First-principles data

Calculations on the reaction Mo((CH3)3CN)Cl2* → MoCl2* + (CH3)3CN* on Mo(110) with optB88-vdW//rev-vdW-DF2 (remark: this method puts whole depositions too far uphill; a bond is so stretched that an adsorbate may be little more than its pieces) yield a reaction energy (each species adsorbed separately) of -0.93 eV.

Calculations on the reaction [C4H12NSi]* + Ru(cymene)(chd) → [C4H12NSi]Ru(cymene)* + chd (Ru(cymene)(chd) = (1,3-cyclohexadiene)(p-cymene)ruthenium) at a full inhibitor layer of bis(dimethylamino)dimethylsilane (bound by SiMe2(NMe2)2 + H* → SiC4H12N* + C2H7N; 2.1 per nm²), less one molecule per cell, on amorphous SiO2 with 4.1 OH per nm² (1.45 nm² cell) with optB88-vdW//r2SCAN+rVV10 (remark: not checked against measurements; one patch of a glass that a learned potential made; other bonds change too; the reference layer relaxed to a lower form; the separated products may be too high; the slab has a lower form) yield a reaction energy (from the separated reactants to the separated products) of 1.05 eV.

With rev-vdW-DF2, we obtain for the reaction Ir(CH2CHCH2)(CO)2* → Ir(CO)2* + CH2CHCH2* on Ir(211) (remark: this method puts whole depositions too far uphill) a reaction energy (each species adsorbed separately) of -0.71 eV.

With rev-vdW-DF2 on r2SCAN+rVV10 geometries, we obtain for the reaction Ti-O + H2O → Ti-OH + H-O of one molecule with one Ti-O bond in amorphous TiO2 (at one 1.77 Å bond picked as typical, with the attacked Ti bonded to 6 O, and the leaving O to 2 Ti at an angle of 155° to the bond) (remark: the same calculation in r2SCAN+rVV10 missed its lab check on reaction energies; a learned potential made the glass; other bonds change too; the search is unsure in glasses with a metal; the attacked bond doesn't fully break) a reaction energy (from the free gas and the empty glass, negative if favourable) of 0.64 eV.

Calculations on CH<sub>3</sub>CH(CH<sub>3</sub>)O* dissociation to CH<sub>3</sub>C(CH<sub>3</sub>)O* + H* on the TiN(100) surface exposing both N and Ti with RPBE//rev-vdW-DF2 (remark: not checked against measurements) yield a reaction energy (each species adsorbed separately) of 1.56 eV.

With RPBE//rev-vdW-DF2, we obtain for the reaction Ru(C2H5)(Cp)* → Ru(Cp)* + C2H5* on Ru(10-11) (remark: this method puts whole depositions too far uphill) a reaction energy (each species adsorbed separately) of -0.99 eV.

With HSE06-D3(BJ)//r2SCAN+rVV10, we obtain for the reaction H* + H* → H2(g) (recombinative desorption) at neighbouring atoms of two dimers in one row (Si-H and Si-H) on H-terminated Si(001)-(2×1) with one P atom in the nearest equivalent surface site not bonded to the reaction site (no H bonded to P, surface unit cell of 2.36 nm²) (remark: not checked against measurements) a reaction energy (to the separated products) of 2.32 eV, a reaction energy (to the adsorbed products, before desorption) of 2.25 eV and a desorption energy of the gaseous product of 0.08 eV.

Calculations on the reaction O-H* + HfCp(NMe2)3 → O-Hf(C5H5)(NMe2)2* + HNMe2 (HfCp(NMe2)3 = (cyclopentadienyl)tris(dimethylamido)hafnium) at a full inhibitor layer of butanethiol (bound by BuSH + OH* → C4H9S* + H2O; 3.3 per nm²), less one molecule per cell, on a-HfO<sub>2</sub> (6.7 OH/nm²) (1.19 nm² supercell) with ωB97M-V//r2SCAN+rVV10 (remark: not checked against measurements; one patch of a glass that a learned potential made) yield a reaction energy (from the separated reactants to the adsorbed products) of -1.42 eV.

Calculations on the reaction Rh(CH3CH(CH2)CH3)F* → Rh(CH3CH(CH2)CH3)* + F* on Al/Rh-terminated RhAl(110) with RPBE//rev-vdW-DF2 (remark: this method puts whole depositions too far uphill) yield a reaction energy (each species adsorbed separately) of -0.59 eV.

With optB88-vdW//rev-vdW-DF2, we obtain for the W(110) surface reaction step WCl<sub>5</sub>(s) + AlH<sub>3</sub>(s) → AlH<sub>3</sub>Cl(s) + WCl<sub>4</sub>(s), with (s) denoting an adsorbed surface species (remark: this method puts whole depositions too far uphill) a reaction energy (each species adsorbed separately) of -0.86 eV.

Calculations on the reaction C2H2* → 2 CH* on Mo/Si-terminated tetragonal MoSi2(110) with optB88-vdW//rev-vdW-DF2 (remark: not checked against measurements) yield a reaction energy (each species adsorbed separately) of -0.80 eV.

With rev-vdW-DF2, we obtain for the reaction Al(CH3CH(CH2)CH3)3* → Al(CH3CH(CH2)CH3)2* + CH3CH(CH2)CH3* on Al-terminated RuAl(100) (remark: this method puts whole depositions too far uphill) a reaction energy (each species adsorbed separately) of -0.04 eV.